DFT results

Q: What does HSE06, on the structure from r²SCAN+rVV10 give for Rb2Sb4S7 (space group P-1)?
A: The electronic permittivity in HSE06 is 5.66.

Task: estimate the r2SCAN result for the (001) surface of UIr2Si2 (space group I4/mmm).
Answer: surface energy 1.81 J/m2

Task: estimate the r²SCAN+rVV10 result for GaSn2Bi (space group I-42d).
Answer: ratio of the second-greatest to the greatest of the three principal plasma energies 1, share of sunlight that a flat surface absorbs 52 %, transmittance of daylight through a film 200 nm thick 0.00 %, plasmonic quality −ε1/ε2 at 555 nm 0.00, reflectance at 555 nm 45 % and contrast of the reflectance between polarisations at 555 nm 1 points

Q: What does HSE06 give for Hg2PbSiP4 (space group I-4)?
A: The energy of formation is 0.02 eV/atom.

Q: What does r2SCAN give for CuGaTeSe (space group I212121)?
A: The density is 5.75 g/cm³, the energy above competing phases is 24 meV/atom and the cohesive energy is 3.32 eV/atom.

Task: estimate the r2SCAN result for Sc4CS2 (space group Cmmm).
Answer: product of λ and the phonons' mean square energy in r2SCAN, with any correction for spin-orbit coupling 306 meV² and logarithmic mean energy of the phonons that couple in r2SCAN, with any correction for spin-orbit coupling 28.3 meV

Q: What does r2SCAN give for LaTiN2 (space group Pmmn)?
A: The volume is 14.0 Å³/atom.

Q: What does r2SCAN give for the (100) surface of BaZnPF (space group P4/nmm)?
A: The surface energy is 0.68 J/m2.

Q: What does Eliashberg theory (on r²SCAN's linear response, with PBEsol's spin-orbit correction) give for BaCuSn2 (space group Cmcm)?
A: The Sommerfeld coefficient γ in r2SCAN, with any correction for spin-orbit coupling is 5.46 mJ/(mol K²), the superconducting temperature by anisotropic Eliashberg theory in r2SCAN, with any correction for spin-orbit coupling is 0.4 K, the electron-phonon coupling λ in r2SCAN, with any correction for spin-orbit coupling is 0.45, the superconducting temperature by isotropic Eliashberg theory in r2SCAN, with any correction for spin-orbit coupling is 0.4 K, the London penetration depth without defects in r2SCAN, with any correction for spin-orbit coupling is 61 nm and the coherence length without defects in r2SCAN, with any correction for spin-orbit coupling is 1589 nm.

Task: estimate the r²SCAN+U result for olivine LiScGeO4.
Answer: bulk modulus 104 GPa

Task: estimate the Meep, on r²SCAN result for CsAu3Pb4 (space group Cmcm).
Answer: wire-grid extinction ratio at 365 nm 20.0 dB and wire-grid transmittance at 365 nm 65 %

Task: estimate the Boltzmann equation in r²SCAN result for ordered Ge0.5Si0.5S2 (space group I-4).
Answer: share of the lattice thermal conductivity that is tunnelling between modes at 300 K by the Boltzmann equation in r2SCAN 1.00 %, ratio of the best direction's lattice thermal conductivity to the worst's at 300 K by the Boltzmann equation in r2SCAN 1.35, lattice thermal conductivity in its worst direction at 300 K by the Boltzmann equation in r2SCAN 8.42 W/(m K), mean width of the phonons, as a share of their frequency, at 300 K by the Boltzmann equation in r2SCAN 0.70 % and mean lattice thermal conductivity in r2SCAN at 300 K 9.4 W/(m K)

Task: estimate the r2SCAN result for Mg2Cu3Zn (space group R-3m).
Answer: resistivity at 300 K of a square wire 8 nm wide in r2SCAN 13.5 μΩ cm

Task: estimate the HSE06 result for SrFe2OS2 (space group Pmmn).
Answer: calculated band gap 2.50 eV

Q: What does HSE06 give for ZrOTe (space group P4/nmm) (remark: without LO-TO splitting)?
A: The top optical phonon is 555 cm-1.

Task: estimate the r2SCAN result for La2Rh3Ga5 (space group Ibam).
Answer: volume 18.9 Å³/atom

Task: estimate the a photodiode's simulation (drift-diffusion, with HSE06's gap and AMSET on r²SCAN's bands) result for Na9ScMo6O24 (space group R-3).
Answer: photodiode bandwidth 0.02 GHz, bandwidth-efficiency product 0.02 GHz, saturation current density 1.31 A/cm² and quantum efficiency at 193 nm 100 %

Q: What does r2SCAN give for CaSnTeO6 (space group P312)?
A: The calculated band gap is 3.45 eV.

Q: What does r²SCAN+U give for MnV2O5 (space group Cmcm)?
A: The net moment is 0.00 μB/atom.

Q: What does HSE06 give for Ag2PbGeS4 (space group Ama2)?
A: The calculated least direct gap is 2.34 eV.
When Ag2PbGeS4 (Ama2) is measured, the band gap is 1.68 eV (orthorhombic).

Q: What does HSE06 give for Ba2P7Cl (space group P21/m)?
A: The calculated band gap is 2.29 eV.

Task: estimate the r²SCAN+rVV10 result for CaNd3O4Se2Br (space group Amm2).
Answer: energy of formation -2.98 eV/atom

Task: estimate the r²SCAN, of the electrons alone, at long wavelengths result for Er3GaS6 (space group Cmc21).
Answer: birefringence 0.059 and refractive index 2.454

Q: What does HSE06 give for Ba3SiO5 (tribarium silicate) (space group I4/mcm)?
A: The calculated least direct gap is 5.02 eV.